Calculated properties

Calculations on a neutral V$_{F}$ center in AgHF$_{2}$ (R-3m) (supercell size: 52 atoms) with DFT (PBEsol) yield a net spin moment of the cell of 1 μB and a largest spin moment on one atom of 0.207 μB.
Calculations on a neutral Li$_{i}$ center in ferroelectric LiTaO$_{3}$ (supercell size: 40 atoms) with DFT (PBE) (remark: doubtful) yield a net spin moment of the cell of 0.200 μB and a largest spin moment on one atom of 0.020 μB.
Calculations on a Zn$_{Ga}$ center (site 2 of 3) in ordered Ga$_{1.5}$Al$_{0.5}$O$_{3}$ (Cm) (dopant: Zn, 16.7%) with DFT (PBEsol) yield a net spin moment of the cell of 1 μB and a largest spin moment on one atom of 0.134 μB.
Calculations on Sc substituting for Mo in WMoTe4 (P-6m2) (1 in 4) with DFT-LDA (remark: doubtful) yield a net spin moment of the cell of 0.030 μB and a largest spin moment on one atom of 0.006 μB.
Calculations on a neutral As vacancy (site 3 of 4) in In2Al3As4Sb (R3m) (30-atom cell) with DFT (PBE) yield a net spin moment of the cell of 0.912 μB and a largest spin moment on one atom of 0.165 μB.
With PBE+D3(BJ), we obtain for a Tl$_{Sr}$ center in SrSnNCl (R3m) (dopant: Tl, 14.3%) a net spin moment of the cell of 0.999 μB and a largest spin moment on one atom of 0.104 μB.
With DFT (PBEsol), we obtain for a neutral V$_{N}$ center (next to 1 Al and 3 Sc) in ordered Sc$_{0.5}$Al$_{0.5}$N (P3m1) (supercell size: 36 atoms) (remark: doubtful) a net spin moment of the cell of 0.999 μB.
Calculations on a Cd$_{Al}$ center in In$_{2}$GaAlN$_{4}$ (Pm) (1 of 4 replaced) with RPBE (remark: doubtful) yield a net spin moment of the cell of 0.020 μB and a largest spin moment on one atom of 0.001 μB.
Calculations on a N$_{O}$ center (next to 3 Hf) in ordered Hf$_{0.5}$Ti$_{0.5}$O$_{2}$ (Pmma) (dopant: N, 12.5%) with MS2 yield a net spin moment of the cell of 1 μB and a largest spin moment on one atom of 0.287 μB.
With DFT (PBEsol), we obtain for a neutral N$_{i}$ center in Ga$_{2}$NAs (P-4m2) (supercell size: 32 atoms) (remark: doubtful: the moment doesn't fit the electron count, so bands are partly filled on this k-mesh) a net spin moment of the cell of 0.848 μB and a largest spin moment on one atom of 0.204 μB.
With DFT (PBEsol), we obtain for a Ga$_{C}$ center in CsCNS (Pnma) (1 of 8 replaced) a net spin moment of the cell of 1 μB and a largest spin moment on one atom of 0.540 μB.
Calculations on a neutral V$_{Zr}$ center (site 3 of 3) in Hf$_{3}$Zr$_{3}$N$_{4}$O$_{6}$ (Cm) (supercell size: 32 atoms) with DFT (r2SCAN) yield a net spin moment of the cell of 4 μB and a largest spin moment on one atom of 1.090 μB.